Calculated properties

With r²SCAN+rVV10, we obtain for a t-Hf<sub>0.5</sub>Zr<sub>0.5</sub>O<sub>2</sub> (112) slab in vacuum (P42/nmc, 8 cation layers) (hkl relative to a 3.6 Å × 3.6 Å × 5.2 Å cell, alternating Hf and Zr cation planes, each surface covered with 1 NH<sub>3</sub> per 37 Å² cell) (remark: not checked against measurements; it may have no barrier to the lower form; sensitive to the arrangement of H; only metastable) a spacing between cation layers 1 and 2 (counted from the face with the higher vacuum level) of 1.648 Å, a spacing between cation layers 2 and 3 (counted from the face with the higher vacuum level) of 1.885 Å, a spacing between cation layers 3 and 4 (counted from the face with the higher vacuum level) of 1.789 Å, a spacing between cation layers 4 and 5 (counted from the face with the higher vacuum level) of 1.844 Å, a spacing between cation layers 5 and 6 (counted from the face with the higher vacuum level) of 1.792 Å and a spacing between cation layers 6 and 7 (counted from the face with the higher vacuum level) of 1.930 Å.
With r²SCAN+rVV10, we obtain for an unsupported 6-cation-layer slab model of the (100) surface of cubic fluorite CeO<sub>2</sub> (Fm-3m) (biaxial strain ε = -2%, bare surfaces) (remark: not checked against measurements) a spacing between cation layers 1 and 2 (counted from the surface, mean of both faces) of 2.779 Å, a spacing between cation layers 2 and 3 (counted from the surface, mean of both faces) of 2.754 Å and a spacing between cation layers 3 and 4 (counted from the surface, mean of both faces) of 2.750 Å.
With r²SCAN+rVV10, we obtain for a free-standing (100) film of 2 cation layers cut from α-PbO2-type (Pbcn) SnO2 (indexed on a 4.7 × 5.7 × 5.2 Å cell, bare) (remark: not checked against measurements) a spacing between cation layers 1 and 2 (counted from the surface, mean of both faces) of 2.266 Å.
Calculations on an unsupported (001) nanosheet comprising 6 cationic layers of m-ZrO<sub>2</sub> (P21/c) (3 H<sub>2</sub>O adsorbed on each surface per 27 Å² cell) with r²SCAN+rVV10 (remark: not checked against measurements) yield a spacing between cation layers 1 and 2 (counted from the surface, mean of both faces) of 2.572 Å, a spacing between cation layers 2 and 3 (counted from the surface, mean of both faces) of 2.584 Å and a spacing between cation layers 3 and 4 (counted from the surface, mean of both faces) of 2.597 Å.